DFT results

Calculations on SrMgS2 (R-3m) with r2SCAN+rVV10 yield a hole mass in the lightest direction of 0.36 mₑ, a hole mass in the heaviest direction of 1.16 mₑ, a distance from the holes' edge to the other spin's of 0.00 eV and a holes' distance to the next band at their edge of 0.23 eV. Calculations on LiAlS2 (R-3m) with r2SCAN+rVV10 yield a hole mass in the lightest direction of 0.63 mₑ, a hole mass in the heaviest direction of 4.26 mₑ, a distance from the holes' edge to the other spin's of 0.00 eV and a holes' distance to the next band at their edge of 0.56 eV. With r2SCAN, we obtain for Mg3Be8Al6Ge2N16 (P-3m1, trigonal) a hole mass in the lightest direction of 1.29 mₑ, a density-of-states mass of the holes of 4.84 mₑ, a holes' distance to the next band at their edge of 0.00 eV, a holes' least distance to the next band, among the states near their edge of 0.00 eV and a distance from the holes' edge to the other spin's of 0.00 eV. Calculations on Pb16HgZr15O48 (P1, triclinic) with a calculation of effective masses (r2SCAN on HSE06's structure, without spin-orbit coupling) yield a hole mass in the lightest direction of 0.70 mₑ, a hole mass in the heaviest direction of 1.56 mₑ, a density-of-states mass of the holes of 1.21 mₑ, a holes' distance to the next band at their edge of 0.06 eV, a holes' least distance to the next band, among the states near their edge of 0.01 eV and a distance from the holes' edge to the other spin's of 0.00 eV. With a calculation of effective masses (r2SCAN on HSE06's structure, without spin-orbit coupling), we obtain for Li5Ga4Al11O10N10 (Pmc21, orthorhombic) a hole mass in the lightest direction of 0.46 mₑ and a holes' distance to the next band at their edge of 0.15 eV. With r2SCAN+rVV10, we obtain for silicon disulfide (SiS2) (Fdd2, orthorhombic) a hole mass in the lightest direction of 4.01 mₑ, a hole mass in the heaviest direction of 9.42 mₑ, a distance from the holes' edge to the other spin's of 0.00 eV and a holes' distance to the next band at their edge of 0.19 eV. Calculations on CaMgS2 (R-3m, rhombohedral) with r2SCAN+rVV10 yield a hole mass in the lightest direction of 0.41 mₑ, a hole mass in the heaviest direction of 1.32 mₑ, a distance from the holes' edge to the other spin's of 0.00 eV and a holes' distance to the next band at their edge of 0.12 eV. Calculations on LaBiAl2O6 (Cmc21, orthorhombic) with r2SCAN yield a hole mass in the lightest direction of 1.14 mₑ, a hole mass in the heaviest direction of 7.35 mₑ and a holes' distance to the next band at their edge of 0.08 eV. Calculations on CsGeSe2 (C2/m, monoclinic) with r2SCAN+rVV10 yield a hole mass in the lightest direction of 2.22 mₑ, a hole mass in the heaviest direction of 10.64 mₑ, a distance from the holes' edge to the other spin's of 0.00 eV and a holes' distance to the next band at their edge of 0.24 eV. With r2SCAN+rVV10, we obtain for gallium sesquisulfide (Ga2S3) (P63cm, hexagonal) a hole mass in the lightest direction of 0.57 mₑ, a distance from the holes' edge to the other spin's of 0.00 eV and a holes' distance to the next band at their edge of 0.07 eV. When SiC (6H, P63mc) is measured, the hole mass is 1 m_e (p-type, Hall measurements). Calculations on wurtzite silicon carbide with r2SCAN yield a hole mass in the lightest direction of 1.12 mₑ, a hole mass in the heaviest direction of 1.42 mₑ, a distance from the holes' edge to the other spin's of 0.00 eV and a holes' distance to the next band at their edge of 0.00 eV. Calculations on TlAl3(BO3)4 (R32) with r2SCAN+rVV10 yield a hole mass in the lightest direction of 5.42 mₑ, a distance from the holes' edge to the other spin's of 0.00 eV and a holes' distance to the next band at their edge of 0.46 eV. With r2SCAN+rVV10, we obtain for ZnBe4Se5 (P21, monoclinic) a hole mass in the lightest direction of 0.73 mₑ, a hole mass in the heaviest direction of 1.23 mₑ, a distance from the holes' edge to the other spin's of 0.00 eV and a holes' distance to the next band at their edge of 0.00 eV.